Computed values

| crystal | system | theory | length of the new Si-Cl bond in the product [Å] |
|---|---|---|---|
| Si(100)-(2×1) with H-Si-Si-H surface dimers | reaction Si-H* + SiMe3Cl → Si-Cl* + SiHMe3 (ligand's swap with surface hydrogen), 1.18 nm² surface cell | r²SCAN+rVV10 | 2.08 |